Formula & Symmetry & System & Theory & Remark & Result \\
\hline
4H-silicon carbide & - & O–Si defect pair (O_i–Si_C), on the hexagonal site of C, net spin 1 μB at charge -1 and 0 μB at charge -2 & HISS + one-dimensional multiphonon theory with HSE06 coupling & one charge is never the lowest (negative U); such values missed their lab check badly, and real capture can be far faster & direct MPE electron capture cross section at 300 K (initial charge -1) 1.8e-16 cm² \\
Si2N2O & Cmc21 & Al on Si's site next to a vacancy of O, charge -1, C1 symmetry, atom: the defect's Al, with 3 N as neighbours & r²SCAN & - & Einstein frequency along the stiffest axis (all other atoms fixed) 484 cm-1; second-highest vibrational wavenumber from the single-atom partial Hessian (all other atoms frozen) 459 cm-1; ν̃_E (softest axis, all other atoms fixed) 391 cm-1 \\
bare, unpassivated amorphous HfO2 & - & surface O atom (bonded to H and 2 Hf; 0.4 Å below the adsorbate-free surface's top heavy atom) beside reacted HF (split into F (on Hf) and H (on O)), coverage 0.84 per nm² & HSE06 ΔSCF on r2SCAN+rVV10 geometries & its lab check passed, but had no case like this; one small patch, and a learned potential made the glass; other products may be lower & O 1s binding energy (referenced to the vacuum level of the adsorbate-free surface, calibrated to one measured line) 537.30 eV; O 1s binding energy shift relative to the substrate peak 1.68 eV \\
SiH2I2* → SiH2I* + I* on the Ni-terminated (100) surface of δ-Ni2Si (b < a < c setting) with 2.9 CH2CHCH2/nm² preadsorbed & - & 1.05 nm² cell & harmonic transition-state theory on RPBE//rev-vdW-DF2 & the layer rearranges into a higher form than its reference, and a lower one may exist; it may split as it lands; the barrier may be too high, as the path starts above the reactants' lowest state; the saddle has no imaginary mode on a rigid slab; the barrier may be too low, as DFT didn't follow the whole path & log10(k1/s⁻¹), forward step, T = 200 °C -1.6; log10(k1/s⁻¹), forward step, T = 300 °C 0.8; log10(k1/s⁻¹), forward step, T = 400 °C 2.5 \\
H_i defect in amorphous In-Ga oxide, cation ratio In:Ga = 1:1 & - & 180-atom sample no. 1, Fermi level at the conduction band minimum, against ½H2 & r²SCAN & a learned potential made the glass; the activation energy is too high, to judge by measurements & sum of the lowest formation energy and the long-range migration barrier, charge +1 -0.04 eV \\
a-In–Ga–Zn–O with cation ratio In:Ga:Zn = 5:1:3 & - & Ga atom (with a share of the trapped electrons; neighbours O at 1.88, 1.95 and 1.97 Å; nearest metal In at 2.64 Å; 4.63 Å from the defect) at interstitial H (charge -1; as a hydroxyl; nearest metals Zn at 2.6 Å, Zn at 2.6 Å, In at 2.6 Å, In at 2.6 Å and Ga at 2.7 Å) & r2SCAN ΔSCF & not checked against measurements; a learned potential made the glass; metals trap two of the electrons, and in HSE06 such forms are almost never as stable as charge +1; includes a lasting rearrangement of the glass; without the cell's charged background, about 0.2 eV higher per unit of positive charge & Ga 2p XPS binding energy shift vs. the mean over Ga atoms in the defect-free film 0.03 eV \\
a-In–Ga–Zn–O with cation ratio In:Ga:Zn = 1:4:1 & - & O atom (bonded to 1 In, 1 Ga and 1 Zn at 1.80 to 2.16 Å), defect-free, quenched sample 6 & HSE06 on r2SCAN geometries & such values missed their lab check; a learned potential made the glass & electric quadrupole coupling constant C_Q of the O-17 nucleus 4.77 MHz \\
non-crystalline SiO2 with Si-CH3 groups at 4.1 per nm² & - & one impact of a neutral 25 eV H atom, incident along the normal, on a line that passes 0.98 Å from H 1.2 Å above the top and 1.54 Å from H 1.4 Å above the top, slab at 0 K, depths below the host's highest atom, negative above it & r2SCAN molecular dynamics & one trajectory, not a mean; a learned potential made the glass & potential energy gain after 24.1 fs 0.56 eV; potential energy gain after 64.6 fs 0.21 eV \\